Computed values

## Li12Ta3BiO16 (R3m, #160)
r²SCAN results
formation energy: -2.4 eV/atom

## La6AlTe2 (P-62m, #189)
MS-PBEl results
remark: doubtful: it includes the strain energy of another functional's geometry
formation energy: -0.8 eV/atom